Simulation summary

| crystal | case | theory | remark | reaction energy ΔE for taking up the ligand [eV] |
|---|---|---|---|---|
| GaF3(01-12) at its sixfold site | reaction Ga* + F* + Zn(C2H5)2(g) → Ga(C2H5)* + ZnF(C2H5)(g) at a top Ga atom (originally bonded to 6 F), 2.01 nm² cell | ωB97M-V//r2SCAN+rVV10 | not checked against measurements; a state may be metastable | -0.56 |
| six-coordinate site of α-AlF₃(011̄2) | reaction Al(SCH3)* + F* + CH3SH(g) → Al(SCH3)2* + HF(g) at a top Al atom (originally bonded to 6 F), 1.92 nm² cell | r2SCAN+rVV10 | not checked against measurements | 0.72 |
| fluorinated monoclinic ZrO₂(1̄11) surface at a F coverage of 18.0 nm⁻² | reaction Zr(OH)3* + F* + H2O(g) → Zr(OH)4* + HF(g) at a top Zr atom (originally bonded to 6 F; already out on the surface, 6.4 Å from its lattice site), in a rebuilt form of the surface, 1.33 nm² cell | RPBE//r2SCAN+rVV10 | not checked against measurements; a state may be metastable; includes a rearrangement of the surface; the surface has many rebuilt forms, and lower ones may exist; the surface is metastable, as it has a lower form | -0.81 |
| fluorinated bixbyite Y2O3(111), with 3.1 F per nm² | reaction Y* + F* + SiI4(g) → YI* + SiFI3(g) at a top Y atom (originally bonded to 3 O and 3 F), 1.94 nm² cell | r2SCAN+rVV10 | not checked against measurements; a state may be metastable | -0.50 |
| SnF4(001) | reaction Sn* + F* + Hacnac(g) → Sn(acnac)* + HF(g) (acnac = 4-iminopent-2-en-2-olate) at a top Sn atom (originally bonded to 6 F), 1.65 nm² cell | rev-vdW-DF2//r2SCAN+rVV10 | not checked against measurements | -0.79 |
| fluorinated anatase TiO₂(101), with 10.3 F per nm² | reaction Ti* + F* + HCOOH(g) → Ti(HCOO)* + HF(g) at a top Ti atom (originally bonded to 4 O and 2 F), 1.16 nm² cell | r2SCAN+rVV10 | not checked against measurements | 0.45 |
| bare CoO(100) | reaction Co(CF3COO)* + CF3COOH(g) → Co(CF3COO)2* + H* (on O) at a top Co atom (originally bonded to 5 O), 1.42 nm² cell | rev-vdW-DF2//r2SCAN+rVV10 | not checked against measurements; includes a rearrangement of the surface; its electronic state is in doubt | -1.96 |
| bare hexagonal La2O3(0001) | reaction LaCl3(CO)* + CO(g) → LaCl3(CO)2* at a top La atom (originally bonded to 6 O), 1.20 nm² cell | rev-vdW-DF2//r2SCAN+rVV10 | not checked against measurements; a state may be metastable; the last uptake includes an O atom's return to its site | 0.05 |
| amorphous ZrF4 | reaction ZrI2* + F* + SiI4(g) → ZrI3* + SiFI3(g) at a top Zr atom (originally bonded to 6 F), 1.39 nm² cell | HSE06-D3(BJ)//r2SCAN+rVV10 | not checked against measurements; one site of one small amorphous model | 0.57 |
| CuCl(110) | reaction Cu* + Cl* + CH3OH(g) → Cu(OCH3)* + HCl(g) at a top Cu atom (originally bonded to 3 Cl), 1.60 nm² cell | rev-vdW-DF2//r2SCAN+rVV10 | not checked against measurements; the whole slab distorted, so it may not be the real surface | 0.85 |
| HfF₄ (1̄11) surface | reaction Hf(C2H5)3* + F* + C2H6(g) → Hf(C2H5)4* + HF(g) at a top Hf atom (originally bonded to 6 F), 1.78 nm² cell | RPBE//r2SCAN+rVV10 | not checked against measurements | 3.52 |
| fluorinated MgO(111), with 13.1 F per nm² | reaction Mg(CH3)* + F* + CH4(g) → Mg(CH3)2* + HF(g) at a top Mg atom (originally bonded to 3 O and 3 F), 1.22 nm² cell | ωB97M-V//r2SCAN+rVV10 | not checked against measurements | 3.20 |
| bare α-Al2O3(0001) | reaction AlCl3(THF)* + THF(g) → AlCl3(THF)2* at a top Al atom (originally bonded to 3 O), 1.37 nm² cell | HSE06-D3(BJ)//r2SCAN+rVV10 | not checked against measurements; a state may be metastable; crowded by its periodic images | -0.89 |
| Si₃N₄(0001) (beta phase) with surface concentrations of 6.0 × 10¹⁴ F/cm² and 6.0 × 10¹⁴ NH/cm² | reaction Si* + F* + CH3COOH(g) → Si(CH3COO)* + HF(g) at a top Si atom (originally bonded to 3 N and 1 F), 1.50 nm² cell | ωB97M-V//r2SCAN+rVV10 | not checked against measurements | 0.46 |